Calculated properties

| compound | space group | system | method | remark | result |
|---|---|---|---|---|---|
| Fe3Co2PtNi6 | P3m1 | - | r2SCAN | - | lattice constant a 2.541 Å; lattice constant c 24.66 Å |
| Hf3Rh2PdGaAl2 | Amm2 | (010) surface, 12.4 Å film | r²SCAN+D3(BJ)-ATM+SOC | doubtful: it includes the strain energy of another functional's geometry | surface energy 2.58 J/m² |
| beta-Ti3Au | Pm-3n | Hf substituting for Au, 1 in 8 | LDA | - | density of states within about 0.4 eV of the Fermi level 1.274 states/eV per atom |
| CaInClBr2 | Cmcm, orthorhombic | - | PBEsol | - | mean electron effective mass 0.52 electron masses |
| wurtzite-derived Zn2PN3 | - | point defect Se_N (next to 1 P), 1 out of 18 | r²SCAN+D3(BJ) | - | net spin moment of the cell 1 μB; largest spin moment on one atom 0.123 μB |
| HfPdSi (hafnium palladium silicide) | P2_1/m, monoclinic | neutral point defect V_Si (next to 6 Hf and 3 Pd), periodic cell with 36 atoms | PBEsol | - | density of states within about 0.4 eV of the Fermi level 0.382 states/eV per atom |
| ScIn3GaN5 (scandium indium gallium nitride) | Imm2, orthorhombic | (100) facet, 5.2 Å thick film | r²SCAN+D3(BJ)-ATM | doubtful: the cells may differ in a second way, such as a distortion that only some of them made, so their differences needn't come from the stated change | ionization potential 4.41 eV |
| HfRu2Ge (hafnium ruthenium germanide) | Fm-3m, cubic | (110) facet, 8.8 Å thick film | BLYP | - | density of states within about 0.2 eV of the Fermi level 0.493 states/eV per atom |
| Gd4PdGa12 | Im-3m | Sn substituting for Ga (9-fold site), 1 in 24 | PBEsol | - | density of states within about 0.4 eV of the Fermi level 0.417 states/eV per atom; largest spin moment on one atom 6.955 μB |
| BaPbSr2Hf2S8 | Amm2, orthorhombic | - | vdW-DF3-opt2 | doubtful: it includes the strain energy of another functional's geometry | formation energy -1.78 eV per atom |
| Au3TaSe3S | R3m, rhombohedral | - | PET-OMat-S (machine-learned potential) | - | volume 29.2 Å³ per atom |
| K2IrF6 (potassium iridium fluoride) | P-3m1, trigonal | point defect Sr_K, 1 out of 6 | r2SCAN | - | net spin moment of the cell 2 μB; largest spin moment on one atom 0.398 μB |